DFT results

A (110) slab of Ag2In2SeS3 (C2) (Ag termination above S and Ag and, on the other side, Se termination above In) was studied in r²SCAN+rVV10, where its mean specific surface energy equals 0.52 J/m^2 and its directionally averaged mean tensile surface stress f equals 0.1 N/m.
Within r²SCAN with HSE06 band edges, a copper vacancy in RbCu2VS4 (Ama2) (on the 4a site, fractional coordinates 0, 0, 0.26) is found to have an unpaired electron number in the q = 0 state of 1 and an unpaired electron number in the q = -1 state of 0.00.
Within DD-RSH-CAM, a fluorine vacancy in iridium(III) fluoride (R-3c) is found to have a charge-state transition level (+/0) referenced to the VBM of 0.35 eV, a charge-state transition level (+/0) under the CBM of 4.59 eV, a charge-state transition level (0/−) referenced to the VBM of 2.26 eV and a charge-state transition level (0/−) under the CBM of 2.68 eV.
Within DFT-HSE06, a strontium vacancy in β-strontium hafnium sulfide is found to have a charge-state transition level (2+/2−) referenced to the VBM of 0.92 eV and a charge-state transition level (2+/2−) under the CBM of 1.40 eV.
A (10-14) slab of NaNdS2 (R-3m) (NaNdS2 termination above NaNdS2, from the bulk band edges) was studied in DFT-HSE06 (remark: 4f levels left out), where its ionization energy equals 5.7 eV.
Within DFT-HSE06, In on Sn's site in SrZnSn(PO4)2 (P-1) is found to have a charge-state transition level (+/−) referenced to the VBM of 2.20 eV and a charge-state transition level (+/−) under the CBM of 2.32 eV.
A tin vacancy in TiSnO4 (Cm) (at (0.68, 0, 0.65) on Wyckoff site 2a, growth optimized to form this defect) was studied in r²SCAN with HSE06 band edges, where its formation energy at the VBM for charge state +2 equals 5.40 eV, its formation energy at the VBM for charge state +1 equals 5.28 eV, its formation energy at the VBM for charge state 0 equals 6.44 eV, its formation energy at the VBM for charge state -1 equals 7.73 eV and its formation energy at the VBM for charge state -4 equals 11.69 eV.
The vacancy–hydrogen complex (V_Hf–H_i) in zircon-type hafnium(IV) silicate was studied in DFT-HSE06, where its magnetic moment (q = -1) equals 0 μB and its magnetic moment (q = -3) equals 0 μB.
A (01-1) slab of AgPdF6 (P-1) (F termination above F and F) was studied in DFT-r2SCAN, where its work function φ equals 8.6 eV.
Within DFT-HSE06, a (100) slab of calcium metagermanate perovskite (Pnma) (2 O termination above Ca, from the bulk band edges) is found to have a CBM depth below vacuum of 4.1 eV.
Within DFT-r2SCAN, Si on Zr's site in monoclinic ZrO2 (P21/c) (remark: some electrons of Si_Zr(-2) may be the host's own) is found to have a charge-state transition level (−/2−) referenced to the VBM of 4.20 eV.
A self-trapped electron in Mg5CdO6 (C2/m) was studied in DFT-r2SCAN (remark: no self-trapped carrier was found), where its E_ST equals 0.00 eV.
Within CCSD(T) embedded in RPA+, Cl migration by the vacancy mechanism in Al2O3 (corundum, on O's site, paired with a vacancy of O, charge +1) (remark: At the highest saddle the closed shell isn't the lowest electronic state; this method missed its lab check) is found to have a (0 0 1) in-plane migration barrier of 5.18 eV.
A (100) slab of NbCoRuZn (F-43m) (a half-occupied layer of NbZn termination above CoRu) was studied in DFT-r2SCAN, where its μ_loc (topmost Co atoms) equals 1.52 μB.
A (001) slab of Sr3CaCu4O8 (Pmmm) (CuO termination above SrO, CuO, SrO, CuO and CaO, from the bulk band edges) was studied in DFT-r2SCAN, where its CBM depth below vacuum equals 5.9 eV.
Substitutional oxygen on the phosphorus site in Ca3Ga2P4 (C2/c) (frac. coords [0.15, 0.09, 0.94], Wyckoff symbol 8f) was studied in r²SCAN with HSE06 band edges (remark: further charges may be stable), where its charge-state transition level (+/−) referenced to the VBM equals 0.92 eV and its charge-state transition level (+/−) under the CBM equals 0.77 eV.
A (10-1) slab of Ba2VSe4 (P21/m) (Ba termination above Se) was studied in r²SCAN+rVV10, where its work function φ equals 3.2 eV.
Within DFT-HSE06, the fluorine–molybdenum complex (F_O–Mo_In) in cubic diindium trioxide (remark: shallow levels aren't counted) is found to have a most positive stable charge state of 4 e and a most negative stable charge state of 2 e.
Within DD-RSH-CAM, substitutional chlorine on the oxygen site in SrNb2O4 (Pbcm) (4d position, fractional coordinates 0.49, 0.65, 0.25) (remark: further charges may be stable) is found to have a charge-state transition level (+/0) referenced to the VBM of 0.90 eV, a charge-state transition level (+/0) under the CBM of 1.15 eV, a charge-state transition level (0/−) referenced to the VBM of 1.06 eV and a charge-state transition level (0/−) under the CBM of 0.99 eV.
Within r²SCAN+U, a (100) slab of CaLaFeSbO6 (P1) (O termination above O, O and CaLaFeSb, from the bulk band edges) is found to have an ionization energy of 4.5 eV.
Within DFT-r2SCAN, a (100) slab of CuMg3O4 (Pm-3m) (Mg2O2 termination above CuMgO2 and, on the other side, CuMgO2 termination above Mg2O2) is found to have a mean specific surface energy of 0.98 J/m^2 and a directionally averaged mean tensile surface stress f of 4.2 N/m.
Within DD-RSH-CAM, substitutional nitrogen on the oxygen site in IGZO (R3m) (on the 3a site, fractional coordinates 0, 0, 0.1) is found to have a ZPL (h⁺ capture at q = -1) of 3.58 eV, a relaxation energy for hole capture in charge state -1 of 1.11 eV, a ⟨ħω⟩ (h⁺ capture, initial q = -1) of 55 meV, a Huang–Rhys factor (lower bound) for hole capture in the -1 charge state of 20.0, a ΔE_b (classical, nonradiative hole capture, q = -1) of 1.37 eV and a luminescence peak if a centre of charge -1 captures a hole radiatively of 2.46 eV.
Within r²SCAN+rVV10, a (10-10) slab of Tb5Sb3 (P63/mcm) (Sb termination above Tb) is found to have a work function φ of 3.9 eV.
Nb on Ti's site in β-Al2TiO5 (Cmcm) was studied in r²SCAN with HSE06 band edges (remark: further charges may be stable), where its unpaired electron number in the q = +1 state equals 0.00 and its unpaired electron number in the q = 0 state equals 1.
Substitutional nitrogen on the oxygen site in HfAs8O18 (C2/c) (frac. coords [0.05, 0.46, 0.15], Wyckoff symbol 8f) was studied in r²SCAN with HSE06 band edges, where its zero-phonon energy for electron capture at a centre of charge 0 equals 3.48 eV, its structural relaxation energy after a defect of charge 0 captures an electron equals 1.48 eV, its mean phonon energy of the q → q − 1 electron-capture transition with q = 0 equals 53 meV, its S (Huang–Rhys, lower bound) for e⁻ capture at q = 0 equals 28.1, its classical electron capture barrier ΔE_b (initial charge 0) equals 0.67 eV and its vertical emission energy for radiative electron capture by the 0 state equals 2.00 eV.
Within DFT-r2SCAN, a (0001) slab of NiAs-type CuSn (a half-occupied layer of Cu termination above Sn) is found to have a work function φ of 4.3 eV.
Substitutional niobium on the titanium site in Ti2O(PO4)2 (P-1) (crystallographic site 2i, (x, y, z) = (0.28, 0.77, 0.15)) was studied in r²SCAN with HSE06 band edges (remark: further charges may be stable), where its unpaired electron number in the q = +1 state equals 0.00 and its unpaired electron number in the q = 0 state equals 1.
Fe on V's site in Ba3V2O8 (R-3m) was studied in r²SCAN with HSE06 band edges (remark: further charges may be stable), where its ZPL (h⁺ capture at q = -1) equals 2.90 eV, its relaxation energy for hole capture in charge state -1 equals 1.09 eV, its ⟨ħω⟩ (h⁺ capture, initial q = -1) equals 64 meV, its Huang–Rhys factor (lower bound) for hole capture in the -1 charge state equals 16.9, its ΔE_b (classical, nonradiative hole capture, q = -1) equals 0.75 eV and its luminescence peak if a centre of charge -1 captures a hole radiatively equals 1.81 eV.
The calcium–scandium complex (Ca_Al–Sc_Al) in 2H-aluminium nitride was studied in DFT-HSE06, where its pair binding energy (Ca_Al⁺ + Sc_Al⁰ -> (Ca_Al-Sc_Al)⁺, energy released on pairing) equals -0.02 eV, its pair binding energy (Ca_Al⁰ + Sc_Al⁰ -> (Ca_Al-Sc_Al)⁰, energy released on pairing) equals -0.02 eV and its pair binding energy (Ca_Al⁻ + Sc_Al⁰ -> (Ca_Al-Sc_Al)⁻, energy released on pairing) equals 0.00 eV.
Within r²SCAN+rVV10, a (011) slab of SrAu2SnS4 (I222) (a half-occupied layer of Sr termination above S, from the bulk band edges) is found to have a CBM depth below vacuum of 3.5 eV.
Within DFT-HSE06, the (10-2) surface of Na2Si2O5 (P21/c) (ending in Na over 2 O, from the bulk band edges) is found to have a CBM depth below vacuum of 1.2 eV.
Within DFT-HSE06, a (110) slab of C20H32CdN4O6S2 (P-1) (OH2 termination above OH2 and CH, from the bulk band edges) is found to have an ionization energy of 6.6 eV.